* AlPO4 (I41): a fit to the RPA's screening (on r2SCAN's bands) range-separation parameter 1.37 Å⁻¹